compound & symmetry & system & theory & remark & result \\
\hline
Si-I & - & As(Si)-Zn(Si) associate, charge +1, spin 1, about C3v symmetry, nucleus: As with 3 Si at 2.39 Å and 1 Zn at 2.44 Å, part of the defect, 2.44 Å from the atom with the most spin & HSE06 & the ground state is unsure; probably depends on the cell's size & ⁷⁵As nuclear quadrupole coupling constant -104 MHz; asymmetry of the EFG tensor 0.00; integrated spin magnetization in the atom's Voronoi volume 0.009 electrons; s-orbital spin population in the atom's PAW sphere -0.002 electrons; spin-up minus spin-down p occupation in the atom's PAW sphere 0.002 electrons; N_d↑ − N_d↓ in the atom's PAW sphere 0.002 electrons \\
SiOCN (amorphous, 11 at% H, model formula Si40O40N18C10H14) & - & one CH4 molecule, at one cell's lowest site, centred 2.94 Å from the nearest atom of the undisturbed glass, closest contact H to H 2.45 Å & rev-vdW-DF2 on r2SCAN+rVV10 geometries & not checked against measurements; the glass is a bond-switching model & incorporation energy relative to the isolated gas species (negative if bound) -0.35 eV \\
amorphous HfO2 with 6.7 OH per nm² & - & reaction Ru(tmm)(CO)3 → Ru(tmm)(CO)2* + CO (Ru(tmm)(CO)3 = tricarbonyl(trimethylenemethane)ruthenium) at a full inhibitor layer of ethanol (bound by EtOH + OH* → C2H5O* + H2O; 5.9 per nm²), less one molecule per cell,, 1.19 nm² cell & rev-vdW-DF2//r2SCAN+rVV10 & not checked against measurements; one patch of a glass that a learned potential made & E_TS relative to the separated reactants 1.94 eV; reaction barrier from the adsorbed state 2.44 eV; shift of the transition-state energy by the inhibitor, inhibited less uninhibited surface, each at its best site 1.05 eV; adsorbed-product state energy with respect to the isolated reactants 1.82 eV; ΔE, separated reactants → separated products 2.18 eV \\
OH-covered am-SiO2 in a rearranged geometry, with 1.4 × 10¹⁴ OH/cm² replaced by F & - & reaction OH(surface) + HF(g) → F(surface) + H2O(g), 1.45 nm² cell & rev-vdW-DF2//r2SCAN+rVV10 & not checked against measurements; one patch of a glass that a learned potential made & cumulative average reaction energy up to this coverage, starting from zero -0.34 eV; mean reaction energy between 0.7 nm⁻² and this coverage -0.34 eV \\
uncovered (111) face of copper & - & intact adsorbed Si3H8, coverage 1.14 per nm² & r2SCAN on r2SCAN+rVV10 geometries & partly dissociated, with a bond stretched by over 18% & work function (WF) of the surface with the adsorbed species 4.47 eV \\
rutile-type TiO2 with 2 In and 2 Ta substituted on the Ti sublattice per 8-formula-unit cell & - & lowest arrangement found, stress-free, space group Ima2 & PBEsol & not checked against measurements & lowest Γ-point optical phonon frequency (24-atom cell, no LO-TO splitting) 61 1/cm; frequency of the hardest optical Γ mode in the 24-atom cell with no LO-TO correction 818 1/cm \\
polar orthorhombic (Pca21) ZrO2 with Al on 6.25% of the cation sites and Ta on 6.25% of the cation sites & - & stress-free, one quasi-random Zr28Al2Ta2O64 cell & HSE06 on r2SCAN+rVV10 geometries & not checked against measurements & calculated E_gap (counting any defect levels) 5.30 eV \\
AlMe2Cl adsorbed on β-Si3N4(0001) with 6.0 Si-H and 6.0 NH per nm² & - & coverage 0.67 per nm², intact & r2SCAN+rVV10 & - & deformation energy of the surface 0.33 eV; adsorbate distortion energy 0.51 eV; interaction term of the adsorption energy, with adsorbate and surface in their deformed geometries -1.98 eV; ΔE_c,nl on adsorption (nonlocal dispersion term) -0.34 eV \\
cubic Ir & Fm-3m, no. 225 & unsupported (110) film with a thickness of 0.27 nm, made, 2 atomic layers, 300 K, current along [1-10] & PBEsol + non-self-consistent spin-orbit coupling on rescaled r2SCAN geometries & not checked against measurements & ballistic conductance per unit width at E − E_F = -0.2 eV 5.30 G₀/nm; ballistic conductance per unit width at E − E_F = -0.1 eV 5.82 G₀/nm; ballistic conductance per unit width at E − E_F = +0.1 eV 6.57 G₀/nm; ballistic conductance per unit width at E − E_F = +0.2 eV 6.76 G₀/nm \\
antipolar orthorhombic (Pbca) HfO2 with Er on 6.25% of the cation sites and compensating vacancies on 1.56% of the O sites & - & stress-free, one quasi-random Hf30Er2O63 cell & HSE06 on r2SCAN+rVV10 geometries & not checked against measurements; 4f levels left out & calculated E_gap (counting any defect levels) 5.46 eV \\
4H-SiC & P6_3mc, no. 186 & calcium hopping between interstitial positions, path: the lowest for long-range travel within one plane, charge +2 & r2SCAN & a rival form or path lies close; not checked against measurements & lowest principal value of the elastic dipole difference, saddle point minus orientation-averaged ground state (positive = expansive) -1.6 eV; intermediate principal value of the saddle-point elastic dipole tensor relative to the orientation-averaged ground state (positive = expansive) 0.1 eV; ΔP_max, largest principal elastic dipole of the transition state after subtracting the orientation-averaged ground-state dipole (positive for dilatation of the crystal) 22.1 eV \\
epsilon1-Cu3Ge & Pmmn & r2SCAN structure, axes a < c < b & PBEsol + Boltzmann transport with a constant mean free path & the same calculation in r2SCAN missed its lab check & ordinary low-field Hall coefficient R_H for B ∥ a at 295 K (negative for electrons) 1.64 ×10⁻¹⁰ m³/C; ordinary R_H at 295 K (H ∥ b, low-field limit, negative if electron-like) 0.890 ×10⁻¹⁰ m³/C; R_H (ordinary, B → 0, B ∥ c, T = 295 K, negative if electron-like) 1.33 ×10⁻¹⁰ m³/C; directionally averaged low-field Hall coefficient R_0 at T = 295 K 1.29 ×10⁻¹⁰ m³/C \\